{"compound": "in-plane diffusion of Si in the Σ3 (111)/[1-10] symmetric tilt GB of BCC Mo", "method": "r2SCAN meta-GGA", "remark": "this method missed its lab check", "segregation energy from the energetically most favorable site in bulk molybdenum (negative if exothermic) [eV]": -0.96}